Calculated properties

compound & symmetry & system & functional & remark & result & experiment \\
\hline
Hf3Ta2S5Se5 & P3m1 & As substituting for S (site 1 of 5), 1 in 15 & DFT-r2SCAN & - & D(E) averaged from about 0.4 eV below to about 0.4 eV above E_F 0.300 states/eV per atom & - \\
Sr₂La₂MgIn₃ & R3m & - & PET-MAD-S 1.6 (machine-learned potential) & - & transverse acoustic velocity v_T in polycrystalline form 1.891 km s⁻¹; Debye characteristic temperature from elastic data 197.5 K & - \\
Ti2CoCu & Fm-3m & Cd substituting for Cu, 1 in 8 & DFT-HSE06 & - & D(E) averaged from about 0.4 eV below to about 0.4 eV above E_F 0.643 states/eV per atom & - \\
Ag₆ZnGa & P4/mmm & neutral zinc self-interstitial (Znᵢ), 32-atom supercell & DFT-PBEsol & - & D(E) averaged from about 0.4 eV below to about 0.4 eV above E_F 0.279 states/eV per atom & - \\
La₂CoPtGe₄(110) & Amm2 & film 7.6 angstroms in thickness & DFT-r2SCAN & doubtful & surface energy 1.18 J/m² & - \\
A15 Nb₃Si & - & substitutional molybdenum impurity at the silicon site (Mo(Si)), 1-in-8 replacement & DFT-HSE06 & - & energy of substitution 1.05 eV & - \\
Ti₄C₂GeSn & P6̄m2 & substitutional indium impurity at the tin site (In(Sn)), 1-in-4 replacement & DFT-r2SCAN & - & length of lattice vector a 3.124 angstrom; unit-cell parameter c 13.35 angstrom; mean distance between the dopant and its 12 nearest neighbours 3.046 angstrom; per-atom volume change ΔV/V_0 0.112 % & - \\
ScAuZnAl(110) & F4̄3m & film 6.8 angstroms in thickness & DFT-HSE06 & doubtful: it includes the strain energy of another functional's geometry & surface energy 1.12 J/m² & - \\
SrPd₄Ag & F4̄3m & substitutional cadmium impurity at the silver site (Cd(Ag)), Cd doping level: 12.5% & DFT-r2SCAN & - & length of lattice vector a 7.625 angstrom; mean distance between the dopant and its 16 nearest neighbours 3.195 angstrom; per-atom volume change ΔV/V_0 0.193 % & - \\
Ir₄Co & - & thin (0001)-oriented layer, approximately 11 Å thick, {111} in cubic notation, with ruthenium replacing the outermost iridium & DFT-PBEsol & - & calculated band-gap energy 0.00 eV & - \\
Pt₄Cu₃Sn & I4/mmm & - & DFT-HSE06 & doubtful: it includes the strain energy of another functional's geometry & ΔH_f -0.40 eV per atom & - \\
PtCuAl₄ & C2/m & neutral antisite platinum on the aluminum sublattice (Pt(Al)) (next to 1 Cu and 3 Pt), 36-atom supercell & DFT-r2SCAN & - & D(E) averaged from about 0.4 eV below to about 0.4 eV above E_F 0.339 states/eV per atom & - \\
ZrSn4S10 & C2/m & sheet, 2 layers & r2SCAN+D3(BJ) & - & ionization energy 6.96 eV & - \\
monoclinic Ga₂S₃ & Cc & - & N12 & - & calculated largest gap near E_F 1.948 eV; calculated E_LUMO − E_HOMO 1.948 eV & band gap = 2.8 eV \\
Ca3CuN2O & P4/mmm & - & DFT-PBEsol & - & bulk modulus B 99 GPa & - \\
Cd2ZnTe3 & Cc & - & DFT-HSE06 & - & calculated minimum direct band gap 1.672 eV & - \\